- ScMg2Ga (P4/mmm): DFT (r2SCAN) V/N 19.9 Å3/atom
- rhombohedral Rb6MnI8 (No. 148): r2SCAN+U+rVV10 V/N 44.3 Å3/atom
- Sn3Se (Pmm2): r2SCAN+rVV10 V/N 27.3 Å3/atom
- monoclinic La4Si7 (No. 12): DFT (r2SCAN) V/N 23.3 Å3/atom
- orthorhombic LaCu2Al4Si (No. 25): DFT (r2SCAN) V/N 17.7 Å3/atom
- orthorhombic HfFeSn (No. 63): DFT (r2SCAN) V/N 17.9 Å3/atom
- orthorhombic RaSrAl4O8 (No. 44): DFT (r2SCAN) V/N 14.1 Å3/atom
- tetragonal Ti2MoRu (No. 123): DFT (r2SCAN) V/N 15.0 Å3/atom
- tetragonal Y2Sb (No. 129): r2SCAN+rVV10 V/N 28.1 Å3/atom
- NaAcFeH6 (P3m1): DFT (r2SCAN) V/N 10.4 Å3/atom
- monoclinic Cr3(P2O7)2 (No. 14): r2SCAN+U V/N 11.9 Å3/atom
- Ag3Zn2Ga6 (R-3m): DFT (r2SCAN) V/N 16.8 Å3/atom
- cubic Fr2RbCuF6 (No. 225): DFT (r2SCAN) V/N 19.5 Å3/atom
- Cr5Mn (C2/m): DFT (r2SCAN) V/N 13.3 Å3/atom
- rhombohedral Rb2Pa(IO3)6 (No. 148): DFT (r2SCAN) V/N 17.6 Å3/atom
- monoclinic BaCaGaGeN (No. 11): DFT (r2SCAN) V/N 23.2 Å3/atom
- ScHfAl6 (P4/mmm): DFT (r2SCAN) V/N 16.9 Å3/atom
- orthorhombic Fe5IrAl6 (No. 65): DFT (r2SCAN) V/N 12.7 Å3/atom
- tetragonal CrMn2NiN (No. 115): DFT (r2SCAN) V/N 11.7 Å3/atom
- Ba2La3Cu2CmO10 (Amm2): DFT (r2SCAN) V/N 15.0 Å3/atom
- Zr2PS2 (R-3m): r2SCAN+rVV10 V/N 21.0 Å3/atom
- tetragonal La5InSe4 (No. 87): r2SCAN+rVV10 V/N 29.6 Å3/atom
- CoRuF6 (R-3): r2SCAN+U V/N 12.5 Å3/atom
- NaTlAs2O6 (C2/c): DFT (r2SCAN) V/N 15.9 Å3/atom
- La8S (P-62m): DFT (r2SCAN) V/N 35.0 Å3/atom
- monoclinic Rb3Sm2TbTe6 (No. 12): r2SCAN+rVV10 V/N 37.6 Å3/atom
- Ag2Mg(SeO3)2 (C2/m): DFT (r2SCAN) V/N 13.0 Å3/atom
- rhombohedral La4RhAg2In (No. 166): DFT (r2SCAN) V/N 27.1 Å3/atom
- SrCa3S4 (P4/mmm): DFT (r2SCAN) V/N 24.3 Å3/atom
- hexagonal Tc3Ir (No. 194): DFT (r2SCAN) V/N 14.1 Å3/atom
- Ni2IrZn (Pmm2): DFT (r2SCAN) V/N 12.1 Å3/atom
- Pd5Cu2Zn2 (Cm): DFT (r2SCAN) V/N 13.9 Å3/atom